First-principles data

At the DFT (PBEsol) level, Cs2PtF4Cl2 (space group I4/mmm) shows a bulk modulus K of 14 GPa.

At the DFT (PBEsol) level, Ta₂Ni₃ (space group P4/nmm, #129) shows a bulk modulus K of 234 GPa.